formula; symmetry; functional; volume per atom [A^3/atom]
Ba1 Cd1 Li4; P4/nmm, #129; r²SCAN+rVV10; 26.6